DFT-LDA run on AlB2-type TaB₂, with +0.75% equibiaxial strain applied parallel to (0001) finished: average DOS within approximately ±0.4 eV of the Fermi level = 0.317 states/eV per atom